Calculated properties

crystal, symmetry, case, functional, remark, result
the reaction TiCl2* + H* → TiCl* + HCl* on Si-terminated C49-TiSi2(021) (axes a < c < b), -, -, r2SCAN+rVV10//rev-vdW-DF2, this method puts whole depositions too far uphill, "surface reaction energy ΔE, each adsorbate in its own cell 1.47 eV"
amorphous InGaZnO4 (cooled at 3 K/ps), -, O atom (of those within 4 Å) whose 1s level changes most at an O vacancy holding one H (charge +1), LAK on r2SCAN geometries, such values missed their lab check; a learned potential made the glass; some sites include a lasting rearrangement of the glass, mean absolute ¹⁷O NQCC (C_Q) of 21 oxygen sites 3.40 MHz; 21-site minimum of the magnitude of C_Q = eQV_zz/h for O-17 1.74 MHz; max abs(C_Q) of ¹⁷O over 21 sites 5.87 MHz; 1σ variation over 21 sites in the unsigned ¹⁷O NMR quadrupolar coupling C_Q 1.12 MHz; average absolute ¹⁷O quadrupole coupling constant C_Q for the 3 sites where O is bonded to 2 In and 1 Ga 3.49 MHz; average absolute ¹⁷O quadrupole coupling constant C_Q for the 3 sites where O is bonded to 1 In and 2 Ga 4.70 MHz
"freestanding ZrO2 membrane with (101) faces and 12 cation layers, derived from the polar oIII polymorph (Pca2_1)", -, "polar axis c, 1×2 cell, with 1 × (O²⁻ added on the positive face and O²⁻ taken off on the negative face) per 74 Å² cell", one-shot HSE06 on r2SCAN+rVV10 orbitals and geometries, not checked against measurements, surface energy γ (mean of both faces) 1.6 J/m²; energy difference E − Em (m: bulk monoclinic P21/c phase) 375.0 meV per cation; ΔE_bulk of the parent phase relative to the m-phase (P21/c) 62.4 meV per cation
"gaseous 2,2,6,6-tetramethyl-3,5-heptanedione (enol) (Hthd)", -, "C atom (bonded to 4 C; C-C 1.53 to 1.54 Å), isolated molecule", PBEsol ΔSCF on r2SCAN+rVV10 geometries, -, "C 1s ionization potential (IP, relative to vacuum, aligned to one experimental line) 290.85 eV; C 1s CLS relative to C coordinated to 4 H in an isolated CH4 molecule 0.01 eV"
pristine (010) facet of Pnma NiSi (smallest lattice constant b), -, "surface Ni atom (bonded to 4 Si, and to S of the adsorbate; 0.1 Å above the adsorbate-free surface's top heavy atom) beside intact adsorbed COS, coverage 0.89 per nm²", RPBE ΔSCF on r2SCAN+rVV10 geometries, "its lab check passed, but had no case like this; the thin slab distorts; the surface is metastable, as it has a lower form; its calibration, in a metal, may not carry over", Ni 2p3/2 core-level binding energy relative to EF (calibrated against one experimental peak) 852.91 eV
AlBrCl3* → AlCl3* + Br* on the Al-terminated Al3Ta(110) surface, -, -, optB88-vdW//rev-vdW-DF2, the same calculation in rev-vdW-DF2 missed its lab check, energy barrier for the surface reaction from the adsorbed initial state 0.01 eV
a-Si3N4 with 4.3 NH2/nm² and 4.3 NH/nm², -, "reaction [C4H7O2]* + Hf(NMe2)4 → NMe2* + [C4H7O2]Hf(NMe2)3 (Hf(NMe2)4 = tetrakis(dimethylamido)hafnium) at a full inhibitor layer of butanoic acid (bound by nPrCOOH + NH2* → C4H7O2* + NH3; 4.3 per nm²), 1.16 nm² cell, gas at 10 Pa", transition-state theory on rev-vdW-DF2//r2SCAN+rVV10, "not checked against measurements; from a constrained structure, not a true saddle; its edge-sharing tetrahedra may be unusually reactive; one patch of a glass that a learned potential made; the final products' energy is unknown; the slab has a lower form; with estimated vibrations", "log₁₀ of the net reaction rate per surface site (s⁻¹) at 150 °C, side reactions ignored -58.9; log₁₀ of the net reaction rate per surface site (s⁻¹) at 250 °C, side reactions ignored -49.0; log₁₀ of the net reaction rate per surface site (s⁻¹) at 350 °C, side reactions ignored -42.2"
Ir(111) with an adatom, -, "reaction Ir* + 2 Hacac(g) → Ir(acac)2(g) + H2(g) at the added Ir atom (originally bonded to 3 Ir), 1.59 nm² cell", rev-vdW-DF2//r2SCAN+rVV10, not checked against measurements; its electronic state is in doubt, overall reaction energy per atom removed 0.76 eV
gaseous Ru(CO)(NH3), -, name: ammine(carbonyl)ruthenium, CCSD(T)//ωB97X-D3(BJ), not checked against measurements; a ground state's spin is unsure, adiabatic ionization potential 6.61 eV
Al⁺ + SiH3⁻ ion-pair channel in electron collisions with gas-phase Al(SiH3), -, -, r2SCAN-D4//ωB97X-D3(BJ), not checked against measurements, thermochemical threshold at 0 K 7.10 eV
Al2O3 on the cation-terminated In0.5Ga0.5As(001) surface, -, Al atom (bonded to 5 O at 1.82 to 1.87 Å; 4.0 Å into the amorphous Al2O3 from the interface) in a stack, r2SCAN ΔSCF on HSE06 geometries, atoms' shifts narrowly missed their lab check; one small model of the interface; the alloy is an ordered stand-in; the frozen core made Al's shifts 12% off in test molecules, core-level shift (CLS) of Al 2p from its mean binding energy at interior sites of the amorphous Al2O3 -0.22 eV
the aqueous equilibrium [Zr(H2O)8]⁴⁺ + Cl⁻ ⇌ [ZrCl(H2O)7]³⁺ + H2O, -, -, r2SCAN-D4/SMD//B3LYP-D4 with no outer waters, the same calculation in ωB97M-V/SMD missed its lab check; the method's mean absolute error on like measurements is 8.8 log units, log10 of the stability constant at 25 °C 8.8
otherwise H-terminated Si(001)-2×1, -, "band of the rock of SiH3 bonded to Ge (2 modes per cell) at the reacting site after the step Si2H6(g) → SiH3* + SiH3* (at the two atoms of one dimer (bare Si and bare Ge)), 2.4 nm² cell", PBEsol, "not checked against measurements; the product may have lower forms; rough, from few k-points", "absolute IR intensity A per cell (E ∥ surface, both directions summed) 23 km/mol"
gas-phase dissociative ionization e⁻ + SiF3(hfac) → SiF2(hfac) + F⁺ + 2 e⁻, -, hfac: hexafluoroacetylacetonato, ωB97M-V//ωB97X-D3(BJ), not checked against measurements, thermochemical threshold at 0 K 21.89 eV
"a-HfO2 surface, OH coverage 6.7 nm⁻²", -, "reaction O-H* + ZrCl4 → O-ZrCl3* + HCl (first ligand exchange), 1.19 nm² cell", rev-vdW-DF2//r2SCAN+rVV10, r2SCAN+rVV10 missed its lab check on barriers; one patch of a glass that a learned potential made; the saddle may be that of another motion, "forward reaction barrier from the adsorbed state 1.13 eV; transition-state energy relative to the separated reactants -1.16 eV; reverse barrier from the adsorbed products 0.02 eV; overall activation energy, largest rise from any state to a later one, with desorption included 1.13 eV"
amorphous In-Ga-Zn-O (In:Ga:Zn = 3:1:2), -, "O atom (bonded to 2 In and 1 Ga; 3.83 Å from the defect) at an O vacancy holding two H (charge 0; as two H on metals; the missing O was bonded to 1 In, 1 Ga and 2 Zn; nearest metals Zn at 1.9 Å, Ga at 1.9 Å, Zn at 2.2 Å, In at 2.8 Å and Ga at 3.4 Å)", r2SCAN, not checked against measurements; a learned potential made the glass; with the core hole its sign may differ, O 1s XPS binding energy shift (initial-state approximation) referenced to the mean of all O sites in the defect-free film 0.41 eV; initial-state chemical shift of the O 1s XPS binding energy from the same atom's defect-free value 0.07 eV
aqueous cleavage of the Si-N bond of Si(SiH3)(NH2)2-NHSiH3 (a cluster model of silicon-rich nitride) by F⁻, -, "3 further explicit waters, etchant at 1 mol/L, associative path", LC-ωPBE-D3(BJ)/SMD//B3LYP-D4, this method missed its lab check; the vibrations don't confirm a saddle; ωB97M-V's Si-N barriers are far below those from measured etch rates, Gibbs energy of activation at 25 °C taken as the largest increase from the reactants or any preceding minimum 85.4 kJ/mol; per-bond log10 TST rate (rate in s⁻¹) for 1 M etchant at T = 25 °C -2.2
rutile GeO2, P42/mnm, "vacancy of Ge next to a vacancy of O, charge -1, spin 1/2, about Cs symmetry, nucleus: O with 2 Ge at 1.78 Å, 2.78 Å from the atom with the most spin, mean of 2 alike", HSE06, -, oxygen-17 hyperfine interaction tensor eigenvalue closest to zero -3.49 MHz; ¹⁷O HFC principal value Aii (second largest in magnitude) -3.59 MHz; ¹⁷O A-tensor eigenvalue of largest magnitude -13.6 MHz; core-polarization contribution to the ¹⁷O isotropic hyperfine coupling constant 2.50 MHz
Si2N2O, Cmc21, "Ge on Si's site, charge -1, spin 1/2, about C1 symmetry, nucleus: Si with 1 O at 1.63 Å and 3 N at 1.69 to 1.74 Å, 3.1 Å from the atom with the most spin", PBEsol on HSE06 geometries, this charge is never the stable one, site spin magnetisation (Voronoi-cell integration) 0.009 electrons
reaction Si3H8* + Cl* → SiH3SiH2SiH2* + HCl* on Si-terminated NbSi2(10-12), -, -, RPBE//rev-vdW-DF2, "a lower path, on which other bonds change too, may exist", reaction barrier referenced to the separately adsorbed reactants 1.83 eV
amorphous In-Ga-Zn-O (In:Ga:Zn = 3:1:1), -, "O atom (neighbours In at 2.08 Å (which has 5 O), In at 2.20 Å (5 O), In at 2.26 Å (6 O), Zn at 2.43 Å (5 O); 2.67 Å from the defect) at interstitial H (charge -1; as H on metal; nearest metals In at 1.8 Å, Zn at 1.9 Å, Ga at 2.7 Å, In at 2.9 Å and In at 3.3 Å)", r2SCAN, such values missed their lab check; a learned potential made the glass; usually not the lowest form at this charge, ¹⁷O C_Q -3.72 MHz; electric-field-gradient (EFG) asymmetry η 0.76
"the aqueous conversion of [WO2(C2HO4)(C2H2O4)(OH)(H2O)] (distorted octahedral, singlet, ligand bound by 2 carboxyl O, protonated at carboxyl O ×3) to [WO2(C2HO4)(C2H2O4)(OH)] (octahedral, singlet, ligand bound by 3 carboxyl O, protonated at carboxyl O ×3)", -, "balanced by liquid water; ligand, in any protonation state: oxalate", ωB97M-V/SMD//B3LYP-D4 with no outer waters, not checked against measurements, "standard Gibbs energy change (ΔG°, 25 °C) -8.9 kJ/mol"
reaction tmm* + O* → CH2C(CH)CH2* + OH* on Ru(10-15), -, tmm: trimethylenemethane, r2SCAN+rVV10//rev-vdW-DF2, the same calculation in rev-vdW-DF2 missed its lab check, reaction barrier referenced to the separately adsorbed reactants 1.69 eV
ferroelectric LiNbO3, R3c, B on Li's site, DD-RSH-CAM, -, "shortest B–O separation, defect charge +2 1.40 angstrom; boron displacement from the lattice site in the +2 charge state 0.70 angstrom; shortest B–O separation, defect charge +1 1.39 angstrom; boron displacement from the lattice site in the +1 charge state 0.67 angstrom; shortest B–O separation, defect charge 0 1.44 angstrom; boron displacement from the lattice site in the 0 charge state 1.91 angstrom"
tungsten at the coincidence-lattice interface between Ru(0001) and the O-terminated (0001) face of α-quartz SiO2, -, "one solute atom per 0.82 nm², matched at 13:4 surface cells, rotated by 13.9°, SiO2 strained by -0.9% and -0.9%", PBEsol, "the same calculation in r2SCAN missed its lab check; an idealized interface, with no sites tried inside the SiO2; the fracture surfaces are metastable; the bare oxygen-rich face may have a lower form", "Rice-Wang ΔW_sep per solute, solute retained on the cleaved Ru surface (< 0 embrittling) 0.92 eV"
H at an interstitial site in amorphous In-Ga-Zn oxide (In:Ga:Zn = 1:1:4 at. ratio), -, "charge -1, with H bonded to Zn at 1.67 Å, In at 1.96 Å, and 2.64 Å from the nearest O", r2SCAN, a learned potential made the glass; this method's wavenumbers just missed their lab check, "highest hydrogen mode frequency, harmonic 1530 cm⁻¹; Bader charge on H -0.44 e"
"short-circuited Pt/PbTiO3/Pt heterostructure (tetragonal P4mm film, all layers (001)-oriented)", -, "17 cation planes thick, ending in PbO, fcc Pt strained to fit the film, abrupt single-domain model, with Ca in place of all the outermost cations at its top interface, polarized away from the top interface, planes counted from the interface that the polarization points away from", r2SCAN+rVV10, not checked against measurements, out-of-plane polar off-centering of cations relative to anions in cation plane 7 0.41 angstrom; out-of-plane polar off-centering of cations relative to anions in cation plane 8 0.31 angstrom; out-of-plane polar off-centering of cations relative to anions in cation plane 9 0.41 angstrom; out-of-plane polar off-centering of cations relative to anions in cation plane 10 0.31 angstrom; out-of-plane polar off-centering of cations relative to anions in cation plane 11 0.41 angstrom; out-of-plane polar off-centering of cations relative to anions in cation plane 12 0.31 angstrom
"amorphous MoO3 with an OH density of 4.1 nm⁻², as a model of native Mo oxide", -, "reaction [C6H5N]H* + MoO2Cl2 → [C6H5N]MoO2Cl* + HCl at a full inhibitor layer of aniline (bound by aniline + OH* → C6H6N* + H2O; 2.7 per nm²), less one molecule per cell,, 1.46 nm² cell, gas at 10 Pa", transition-state theory on HSE06-D3(BJ)//r2SCAN+rVV10, "not checked against measurements; a structure isn't fully relaxed; from a constrained structure, not a true saddle; one patch of a glass that a learned potential made; with estimated vibrations", "log₁₀ of the net reaction rate per surface site (s⁻¹) at 250 °C, side reactions ignored -4.9; log₁₀ of the net reaction rate per surface site (s⁻¹) at 400 °C, side reactions ignored -3.8; log₁₀ of the net reaction rate per surface site (s⁻¹) at 550 °C, side reactions ignored -3.1"
(311) twin boundary of C11b-structured WSi2, -, -, PBEsol + Landauer transport, "the same calculation in r2SCAN missed its lab check on pure metals' clean boundaries; sensitive to the cell, as the crystal has few channels", specific resistance 14.6 fΩ m²; electron reflection coefficient R (mean) 67.4 %; Landauer conductance per unit area 0.04623 ×10¹⁵ S/m²
reaction chain-C6* → 2 CCC* on Al-terminated γ-TiAl(110), -, chain-C6: a chain of bare carbon atoms, harmonic transition-state theory on rev-vdW-DF2, this method missed its lab check on barriers, decadic logarithm of the forward rate coefficient in s⁻¹ at 200 °C -0.7; decadic logarithm of the forward rate coefficient in s⁻¹ at 300 °C 1.8; decadic logarithm of the forward rate coefficient in s⁻¹ at 400 °C 3.6; base-10 logarithm of the per-site reverse rate constant in s⁻¹ at 300 °C and unit coverages -3.5
NH3 adsorbed on Cu(111), -, -, rev-vdW-DF2, -, change in zero-point energy upon adsorption 0.09 eV; net Bader charge of the adsorbate 0.10 e; Δφ on adsorption at 0.9 nm² per adsorbate -0.97 eV; ω_max of the adsorbate (harmonic) 3451 cm⁻¹
otherwise H-covered Si(001)-2×1, -, "reaction CH3* + H* → CH4(g) (recombinative desorption) at the two atoms of one dimer (Ge-CH3 and Ge-H), 2.36 nm² cell", HSE06-D3(BJ)//r2SCAN+rVV10, r2SCAN+rVV10 missed its lab check on barriers, reaction barrier 2.51 eV; reverse barrier from the adsorbed products 1.55 eV